DFT results

Calculations on the (12-1) surface of Ca2LaYGa2O8 [P21/m] with DFT (r2SCAN) yield a surface energy σ of 1.11 J/m2.

With DFT (r2SCAN), we obtain for CaYMnNbO6 [Pc, #7] a shear modulus of 68 GPa and a Young's modulus of elasticity of 178 GPa.

With DFT (r2SCAN), we obtain for Ba4ScHfTa2O12 (11-26) [R-3m, #166] a vacuum work function of 2.05 eV.

Calculations on TiGeO4 [Cmmm, #65] with r²SCAN+rVV10 yield a density of 5.20 g/cm^3, an energy relative to the most stable decomposition products of 13 meV/atom and a cohesive energy Ec of 6.02 eV atom⁻¹.

Calculations on Sc5Ta3B4C6 [P3m1] with DFT (r2SCAN) (remark: the magnetic order is undecided) yield a magnetic moment per atom of 0.02 μB/atom.

With DFT (LDA), we obtain for Pt10Au3Hg2B2 [P31m, #157] a formation energy per atom of -0.09 eV atom⁻¹.

With r²SCAN+rVV10, we obtain for Ba8Sb2Te2S3 [C2/m, #12] a K0 of 30 GPa.

With hybrid DFT (HSE06), we obtain for barium aluminum tantalate (Ba2AlTaO6) [Fm-3m, #225] a calculated band gap of 5.19 eV.

With DFT (r2SCAN), we obtain for AcAl2 [P6/mmm, #191] an average volume per atom of 28.1 Å^3/atom.

With DFT (r2SCAN), we obtain for LiWIn26P26 (201) [Cm, #8] a surface energy σ of 0.82 J/m2.

With DFT (r2SCAN), we obtain for Pt2As [I4/mmm, #139] a magnetic moment per atom of 0.00 μB/atom.

Calculations on MgSi2O5 [P2/c, #13] with DFT (r2SCAN) yield a shear modulus of 58 GPa and a Young's modulus of elasticity of 142 GPa.

Calculations on K3DySc2O6 [P63/mcm] with hybrid DFT (HSE06) (remark: 4f moments left out) yield a magnetic moment per atom of 0.00 μB/atom.

Calculations on barium zincate (BaZnO2) [P3121, #152] with hybrid DFT (HSE06) yield a calculated direct gap Eg^dir of 4.00 eV, a density of 5.79 g/cm^3 and an energy relative to the most stable decomposition products of -16 meV/atom.

Calculations on Y7Sc4BN12 [P3m1, #156] with a learned potential, on a structure that the potential relaxed and DFT didn't yield a MLIP-relaxed volume (no DFT relaxation) of 13.19 Å^3/atom, a MLIP formation energy (MLIP-relaxed structure, no DFT relaxation) of -1.726 eV atom⁻¹ and a ML-potential decomposition energy (negative if stable, structure relaxed by the potential and not by DFT) of 221 meV/atom.

With DFT (r2SCAN), we obtain for PdHfTi2S6 (001) [Cm, #8] (remark: may be polar) a surface energy σ of 0.20 J/m2.